crystal & functional & remark & log10(k$_{f}$/s⁻¹) at 200 °C & log10(k$_{f}$/s⁻¹) at 300 °C & log10(k$_{f}$/s⁻¹) at 400 °C & log10 of the reverse rate constant in s⁻¹ at 300 °C, per site at unit coverages \\
\hline
surface reaction Ta(CH$_{3}$)$_{3}$(NH$_{3}$)Cl$_{2}$* → Ta(CH$_{3}$)$_{2}$(NH$_{3}$)Cl$_{2}$* + CH$_{3}$* on the N termination of ε-phase TaN(10-11) & harmonic transition-state theory on r2SCAN+rVV10//rev-vdW-DF2 & the same calculation in rev-vdW-DF2 missed its lab check on barriers; the barrier may be far too high, as the path may not begin at the reactant's lowest pose & 6.9 & 8.1 & 8.9 & -7.3 \\